Al2O3 (amorphous, bare surface), surface O atom (bonded to 2 Al, and to Si of the adsorbate; 0.3 Å below the adsorbate-free surface's top heavy atom; one of 2 alike) beside reacted SiCl4 (split into Cl2Si (on O) and 2 × Cl (on Al)), surface coverage 0.90 nm⁻² by r2SCAN+rVV10 (remark: one small patch, and a learned potential made the glass; other products may be lower) → d(O–Al) 1.86 Å, substrate–adsorbate bond distance d(O–Si) 1.64 Å
hydrogenated amorphous silicon carbonitride (SiCN:H) with 21% H (modelled as Si46N32C26H28), one NH3 molecule by transition-state theory on r2SCAN on r2SCAN+rVV10 geometries (remark: not checked against measurements; the glass is a bond-switching model; may hold only below about 10^0 Pa; for the intact gas, which may also react with the glass; uncertain by an order of magnitude or more; a real film may be far more permeable; in some cells one of the path's saddles is unconfirmed, so the barrier may be too low, or a lower path may be missing, or counted from a lower form of the glass) → dilute-gas permeability at 25 °C (log10 of the value in mol/(m s Pa), median of 5 cells) -54.0
α-cristobalite SiO2(101) slab bearing 4.9 single silanols (≡Si-OH) per square nanometer of surface, band of the O-H stretch of hydrogen-bonded OH bonded to Si (the lower in wavenumber of 2 such; one mode per cell) at the reacting site after the step Hf-O-H* + SiCl4 → Hf-O-SiCl3* + HCl (earlier: HfCl4 binds at O-H and loses Cl as HCl, then H2O replaces the grafted group's Cl with OH, releasing HCl (three times)), 1.6 nm² supercell by rev-vdW-DF2 (remark: not checked against measurements; the product may have lower forms) → out-of-plane IR intensity per cell 95 km/mol
indium phosphide (InP), P_i center, charge +2, spin 1/2, about C3v symmetry, nucleus: P with 4 In at 2.50 to 2.57 Å, 4.93 Å from the atom with the most spin, mean of 3 alike by DD-PBE0 on HSE06 geometries (remark: this charge is never the stable one) → integrated spin magnetization in the atom's Voronoi volume 0.011 electrons
B19 WIr, grain-boundary-free, perfectly rough surfaces (p = 0), orientationally averaged by PBEsol + a Boltzmann size-effect model (remark: not checked against measurements; its bulk resistivity comes from a calculation that missed its lab check) → 295 K resistivity of a square nanowire, 5 nm × 5 nm cross-section 25.8 μΩ-cm, 295 K resistivity of a square nanowire, 10 nm × 10 nm cross-section 17.8 μΩ-cm, 295 K resistivity of a square nanowire, 20 nm × 20 nm cross-section 13.8 μΩ-cm, 295 K resistivity of a square nanowire, 50 nm × 50 nm cross-section 11.5 μΩ-cm
SiH(NMe2)3 adsorbed on 4H-SiC(0001), with one OH on each top Si atom, coverage 1.02 per nm², intact by rev-vdW-DF2//r2SCAN+rVV10 (remark: not checked against measurements; an idealized termination) → adsorption energy (negative if bound) -0.52 eV
clean (-111) facet of m-HfO2, ligand transfer O* + PCl3 → O-PCl2* + Cl*, which hands Cl to a top Hf atom (originally bonded to 6 O), surface unit cell of 1.31 nm² by r2SCAN+rVV10 (remark: not checked against measurements; the ligand ends on another atom) → intrinsic activation energy (relative to the adsorbed reactant) 0.05 eV, TS energy relative to separated reactants -1.07 eV, reverse activation energy 1.83 eV, overall energy barrier (largest energy rise from any state to any later state) 0.05 eV
amorphous phosphosilicate with a 1:8 phosphorus-to-silicon atom ratio (represented by Si32P4O74), one Cl2 molecule, bottleneck of one cell, ring = 8 Si + 1 P + 9 O, d(bottleneck center–nearest atom) = 2.17 Å in the unperturbed host, guest–host d_min = 2.72 Å for Cl···O by r2SCAN on r2SCAN+rVV10 geometries (remark: not checked against measurements; the glass is a bond-switching model) → permeation barrier (highest point on the lowest-barrier path through the glass, relative to the free gas) 1.63 eV, bottleneck energy of the easiest diffusion path through the glass, relative to the most stable site 1.62 eV